BiGaF6 in #148, (11-20)-plane biaxial strain: +1% by r2SCAN meta-GGA => lowest optical phonon at the zone centre (negative if imaginary) 109.9 cm⁻¹
Cd6TeS5 in #1 by PET-OMat-S (machine-learned potential) => transverse speed of sound in a polycrystal 1.966 km/s, elastic Debye temperature 225.8 K
Mo2Co in I4/mcm by r2SCAN meta-GGA => lowest optical phonon at the zone centre (negative if imaginary) 92.36 cm⁻¹
CaCu2P in #119 by r2SCAN meta-GGA => computed band gap 0.0 eV
Cu2InGaW4O16 in #5 by HSE06 hybrid DFT => computed band gap 2.2 eV
TlInS in #63 by PET-OMAD-S (machine-learned potential) => lowest optical phonon at the zone centre (negative if imaginary) 29.81 cm⁻¹
Zr4CuZn in #123 by GGA-PBEsol => density of states within about 0.2 eV of the Fermi level 0.907 states/eV per atom, shear modulus (Hill average) 38.94 GPa, Young's modulus (Hill average) 104.8 GPa, elastic constant C11 164.0 GPa, elastic constant C12 72.27 GPa, elastic constant C13 103.2 GPa
CdHg2Zn3Se6 in Pmm2 by r2SCAN meta-GGA => volume 26 Å³/atom